Calculated properties

Si–Si oxidation reaction between the HO$_{2}$⁻ anion and the SiH(SiH$_{3}$)F–SiH$_{3}$ molecular cluster model of silicon in water, 3 further explicit waters, etchant at 1 mol/L, multistep oxidation by B3LYP-D4/C-PCM (remark: this method missed its lab check; another of the molecules may react from a side branch more easily) -> free energy difference at 25 °C between the two points that fix the ωB97M-V barrier (upper minus lower) 20.6 kJ mol⁻¹